Computed values

| Compound | Space group | Method | Result |
|---|---|---|---|
| CuSe3O9 | Cc | r²SCAN | DOS effective mass md* of the conduction band 4.1 mₑ; conduction band effective density of states Nc at room temperature 2.1e+20 per cm³; ΔE to next CB (same spin) 0.00 eV; spin splitting between the conduction band edges 1.18 eV; valence-band hole effective mass 14 mₑ; m*_DOS,h 8.7 mₑ |
| C8H17BrN2 | P21 | r²SCAN+rVV10 | DOS effective mass md* of the conduction band 4.2 mₑ; conduction band effective density of states Nc at room temperature 2.2e+20 per cm³; splitting between the lowest and second-lowest conduction bands 0.24 eV; valence-band hole effective mass 6.9 mₑ; m*_DOS,h 7.1 mₑ; Nv at room temperature 4.7e+20 per cm³ |
| IrTi3Sr4O12 | P4/m | r²SCAN | DOS effective mass md* of the conduction band 10 mₑ; conduction band effective density of states Nc at room temperature 8.4e+20 per cm³; ΔE to next CB (same spin) 1.46 eV; valence-band hole effective mass 3.0 mₑ; m*_DOS,h 9.1 mₑ; Nv at room temperature 6.9e+20 per cm³ |
| NiBiO3 | R3 | r²SCAN+U | DOS effective mass md* of the conduction band 1.8 mₑ; conduction band effective density of states Nc at room temperature 5.8e+19 per cm³; ΔE to next CB (same spin) 2.37 eV; spin splitting between the conduction band edges 0.01 eV; valence-band hole effective mass 2.8 mₑ; m*_DOS,h 5.1 mₑ |
| Co3Mg2O8 | P-1 | r²SCAN+U | DOS effective mass md* of the conduction band 9.0 mₑ; conduction band effective density of states Nc at room temperature 6.8e+20 per cm³; ΔE to next CB (same spin) 0.06 eV; valence-band hole effective mass 9.6 mₑ; m*_DOS,h 15 mₑ; Nv at room temperature 1.4e+21 per cm³ |
| BiCdBaF | P4/nmm | r²SCAN+rVV10 | DOS effective mass md* of the conduction band 0.35 mₑ; conduction band effective density of states Nc at room temperature 5.2e+18 per cm³; splitting between the lowest and second-lowest conduction bands 0.74 eV; valence-band hole effective mass 0.41 mₑ; m*_DOS,h 2.4 mₑ; Nv at room temperature 9.2e+19 per cm³ |
| Ni3P2Se8 | P-3m1 | r²SCAN+rVV10 | DOS effective mass md* of the conduction band 0.55 mₑ; conduction band effective density of states Nc at room temperature 1e+19 per cm³; splitting between the lowest and second-lowest conduction bands 0.88 eV; valence-band hole effective mass 1.8 mₑ; m*_DOS,h 3.9 mₑ; Nv at room temperature 1.9e+20 per cm³ |
| NaGd(SeO4)2 | P-1 | r²SCAN | DOS effective mass md* of the conduction band 1.9 mₑ; conduction band effective density of states Nc at room temperature 6.3e+19 per cm³; ΔE to next CB (same spin) 0.01 eV; spin splitting between the conduction band edges 0.04 eV; valence-band hole effective mass 6.8 mₑ; m*_DOS,h 7.6 mₑ |
| Sc2BiSbO8 | Cmmm | r²SCAN | DOS effective mass md* of the conduction band 0.34 mₑ; conduction band effective density of states Nc at room temperature 5.1e+18 per cm³; splitting between the lowest and second-lowest conduction bands 3.63 eV; valence-band hole effective mass 1.9 mₑ; m*_DOS,h 1.8 mₑ; Nv at room temperature 6.1e+19 per cm³ |
| Eu2CaB10O19 | C2 | r²SCAN | DOS effective mass md* of the conduction band 13 mₑ; conduction band effective density of states Nc at room temperature 1.2e+21 per cm³; ΔE to next CB (same spin) 0.03 eV; spin splitting between the conduction band edges 4.02 eV; valence-band hole effective mass 8.9 mₑ; m*_DOS,h 8.6 mₑ |
| In2BiTe4 | P4/nnc | r²SCAN+rVV10 | DOS effective mass md* of the conduction band 0.57 mₑ; conduction band effective density of states Nc at room temperature 1.1e+19 per cm³; splitting between the lowest and second-lowest conduction bands 0.00 eV; valence-band hole effective mass 0.51 mₑ; m*_DOS,h 1.1 mₑ; Nv at room temperature 2.8e+19 per cm³ |
| EuLaI4 | C2/c | r²SCAN+rVV10 | DOS effective mass md* of the conduction band 2.4 mₑ; conduction band effective density of states Nc at room temperature 9.5e+19 per cm³; ΔE to next CB (same spin) 0.00 eV; valence-band hole effective mass 0.36 mₑ; m*_DOS,h 2.0 mₑ; Nv at room temperature 7.2e+19 per cm³ |
| UPb2S4Br | C2/m | r²SCAN+rVV10 | DOS effective mass md* of the conduction band 9.3 mₑ; conduction band effective density of states Nc at room temperature 7.1e+20 per cm³; ΔE to next CB (same spin) 0.05 eV; valence-band hole effective mass 15 mₑ; m*_DOS,h 4.8 mₑ; Nv at room temperature 2.6e+20 per cm³ |
| Mo2AgYO8 | I-4m2 | r²SCAN | DOS effective mass md* of the conduction band 1.1 mₑ; conduction band effective density of states Nc at room temperature 2.9e+19 per cm³; splitting between the lowest and second-lowest conduction bands 0.41 eV; valence-band hole effective mass 2.5 mₑ; m*_DOS,h 2.2 mₑ; Nv at room temperature 8.3e+19 per cm³ |
| C26H24CoN10O4S4 | P-1 | r²SCAN+rVV10 | DOS effective mass md* of the conduction band 7.6 mₑ; conduction band effective density of states Nc at room temperature 5.3e+20 per cm³; ΔE to next CB (same spin) 0.06 eV; spin splitting between the conduction band edges 0.00 eV; valence-band hole effective mass 13 mₑ; m*_DOS,h 4.6 mₑ |
| MoCeBaN4 | P2_1/m | r²SCAN | DOS effective mass md* of the conduction band 17 mₑ; conduction band effective density of states Nc at room temperature 1.7e+21 per cm³; splitting between the lowest and second-lowest conduction bands 0.00 eV; valence-band hole effective mass 2.5 mₑ; m*_DOS,h 4.0 mₑ; Nv at room temperature 2e+20 per cm³ |
| LiGeNbO5 | Pnma | r²SCAN | DOS effective mass md* of the conduction band 6.9 mₑ; conduction band effective density of states Nc at room temperature 4.6e+20 per cm³; splitting between the lowest and second-lowest conduction bands 0.00 eV; valence-band hole effective mass 3.1 mₑ; m*_DOS,h 4.8 mₑ; Nv at room temperature 2.6e+20 per cm³ |
| Fr2KNbTe4 | I-42m | r²SCAN+rVV10 | DOS effective mass md* of the conduction band 0.96 mₑ; conduction band effective density of states Nc at room temperature 2.4e+19 per cm³; splitting between the lowest and second-lowest conduction bands 0.03 eV; valence-band hole effective mass 1.2 mₑ; m*_DOS,h 1.9 mₑ; Nv at room temperature 6.8e+19 per cm³ |
| Bi7Cs3Se12 | Cm | r²SCAN+rVV10 | DOS effective mass md* of the conduction band 0.43 mₑ; conduction band effective density of states Nc at room temperature 7e+18 per cm³; splitting between the lowest and second-lowest conduction bands 0.27 eV; valence-band hole effective mass 0.46 mₑ; m*_DOS,h 0.71 mₑ; Nv at room temperature 1.5e+19 per cm³ |
| PuKGeO5 | C2/c | r²SCAN | DOS effective mass md* of the conduction band 15 mₑ; conduction band effective density of states Nc at room temperature 1.4e+21 per cm³; ΔE to next CB (same spin) 0.00 eV; spin splitting between the conduction band edges 0.61 eV; valence-band hole effective mass 3.8 mₑ; m*_DOS,h 2.9 mₑ |
| Ba2NpO2N2 | I4/mmm | r²SCAN | DOS effective mass md* of the conduction band 1.7 mₑ; conduction band effective density of states Nc at room temperature 5.5e+19 per cm³; ΔE to next CB (same spin) 0.00 eV; valence-band hole effective mass 0.47 mₑ; m*_DOS,h 1.5 mₑ; Nv at room temperature 4.7e+19 per cm³ |
| Np2YCs3Se6 | C2/m | r²SCAN+rVV10 | DOS effective mass md* of the conduction band 0.72 mₑ; conduction band effective density of states Nc at room temperature 1.5e+19 per cm³; ΔE to next CB (same spin) 0.37 eV; spin splitting between the conduction band edges 0.26 eV; valence-band hole effective mass 1.4 mₑ; m*_DOS,h 1.1 mₑ |
| C2H8INS | P2_1/c | r²SCAN+rVV10 | DOS effective mass md* of the conduction band 1.1 mₑ; conduction band effective density of states Nc at room temperature 2.9e+19 per cm³; splitting between the lowest and second-lowest conduction bands 0.12 eV; valence-band hole effective mass 2.1 mₑ; m*_DOS,h 8.5 mₑ; Nv at room temperature 6.2e+20 per cm³ |
| GdNa3Br3Cl3 | R3 | r²SCAN+rVV10 | DOS effective mass md* of the conduction band 33 mₑ; conduction band effective density of states Nc at room temperature 4.7e+21 per cm³; ΔE to next CB (same spin) 0.04 eV; spin splitting between the conduction band edges 1.19 eV; valence-band hole effective mass 3.6 mₑ; m*_DOS,h 4.2 mₑ |